Computed values

an Al vacancy near the interface of pseudomorphic Al0.5Ga0.5N on GaN(0001), 3.5 Å into the Al0.5Ga0.5N from interface 2, the N face, (000-1), of GaN against Al0.5Ga0.5N, at a site bonded to 4 N; DFT-HSE06 (remark: one site in one model); total spin magnetic moment (q = 0) 3 μB; minimum N–N distance across the vacancy (q = 0) 3.42 Å; maximum Hirshfeld spin moment on a single atom (N), charge state 0 0.63 μB
missing Si atom close to the SiO₂/Si(111) heterointerface, depth 8.0 Å in Si (interface 1), site coordinated by 4 Si; DFT-HSE06 (remark: one site in one model); total spin magnetic moment (q = -2) 0.00 μB; minimum Si–Si distance across the vacancy (q = -2) 2.53 Å
Ga vacancy near the interface of coherently strained In₀.₅Ga₀.₅As on InP(001), distance from interface 1 into In₀.₅Ga₀.₅As = 5.2 Å, 4 bonds to As; DFT-HSE06 (remark: one site in one model); total spin magnetic moment (q = -3) 0.00 μB; minimum As–As distance across the vacancy (q = -3) 3.45 Å
V_Al near the SiO₂/Al₀.₂₅Ga₀.₇₅N interface on the polar faces of Al₀.₂₅Ga₀.₇₅N, interface 1 (SiO₂ against metal-polar (0001) Al₀.₂₅Ga₀.₇₅N), 3.1 Å into Al₀.₂₅Ga₀.₇₅N, bonded to 4 N; DFT-HSE06 (remark: one site in one model; a broken-symmetry spin state); total spin magnetic moment (q = +1) 0.00 μB; minimum N–N distance across the vacancy (q = +1) 3.55 Å; maximum Hirshfeld spin moment on a single atom (N), charge state +1 0.82 μB
Se vacancy with added O near the interface of amorphous Al₂O₃ on monolayer WSe₂, distance to interface 1 = 1.6 Å, in 1L-WSe₂; HSE06+D3(BJ) (remark: one site in one model); total spin magnetic moment (q = -3) 1 μB; nearest-neighbor distance of the O atom, to Al, charge state -3 1.754 Å; q_IAO(O), charge state -3 -0.85 e; maximum Hirshfeld spin moment on a single atom (W), charge state -3 0.59 μB
interstitial H near the β-Ga₂O₃(010)/a-SiO₂ interface, 3.4 Å deep in the amorphous SiO₂ measured from interface #1, number of bonds: 1 to O for charge +1 e, 1 to Si for charge -1 e; DFT-HSE06 (remark: one site in one model); total spin magnetic moment (q = 0) 1 μB; q_IAO(H), charge state 0 0.01 e; maximum Hirshfeld spin moment on a single atom (H), charge state 0 0.90 μB
substitutional tungsten (W_Hf) near the interface in an amorphous HfO₂-on-SiO₂ stack, both layers amorphous, z = 0.3 Å into a-HfO₂ (z = 0 at interface 2), bonding neighbors: 7 O; DFT-HSE06 (remark: one site in one model); total spin magnetic moment (q = 0) 2 μB; nearest-neighbor distance of the W atom, to O, charge state 0 1.991 Å; q_IAO(W), charge state 0 1.65 e; maximum Hirshfeld spin moment on a single atom (W), charge state 0 1.58 μB
indium interstitial near the heterointerface of an amorphous Al₂O₃ film on amorphous InGa₃Zn₂O₈, 4.9 Å from interface 2 in a-Al₂O₃, bonded to 5 O for q = +3 and to 2 O for q = +1; DFT-HSE06 (remark: one site in one model; the defect moves or rebonds away from this site); total spin magnetic moment (q = +3) 0.00 μB; nearest-neighbor distance of the In atom, to O, charge state +3 2.039 Å; q_IAO(In), charge state +3 1.38 e
P on Si's site with added H near the interface of SiO2 on Si0.75Ge0.25(001) strained to Si, depth in Si₀.₇₅Ge₀.₂₅ = 3.5 Å, relative to interface 1; DFT-HSE06 (remark: one site in one model); total spin magnetic moment (q = +1) 1 μB; maximum Hirshfeld spin moment on a single atom (P), charge state +1 0.35 μB
Pt on Si's site near the interface of pseudomorphic Si0.75Ge0.25 on Si(001), distance from interface 1 into Si₀.₇₅Ge₀.₂₅ = 2.1 Å, 4 bonds to Si; DFT-HSE06 (remark: one site in one model); total spin magnetic moment (q = +1) 1 μB; nearest-neighbor distance of the Pt atom, to Si, charge state +1 2.348 Å; q_IAO(Pt), charge state +1 0.26 e; maximum Hirshfeld spin moment on a single atom (Pt), charge state +1 0.20 μB
oxygen vacancy with incorporated fluorine near the interface between amorphous SiO₂ and the amorphous InGaZnO₄ beneath it, at a depth of 0.1 Å in amorphous SiO₂ from interface 2; DFT-HSE06 (remark: one site in one model); total spin magnetic moment (q = 0) 1 μB; nearest-neighbor distance of the F atom, to Si, charge state 0 1.633 Å; q_IAO(F), charge state 0 -0.53 e; maximum Hirshfeld spin moment on a single atom (In), charge state 0 0.34 μB
missing Si atom close to the HfSiO₄/Si(001) heterointerface, interface 1: upper (001) face of Si next to HfSiO₄, distance into Si: 8.6 Å, site coordination: 4 Si; DFT-HSE06 (remark: one site in one model); total spin magnetic moment (q = -2) 0.00 μB; minimum Si–Si distance across the vacancy (q = -2) 2.60 Å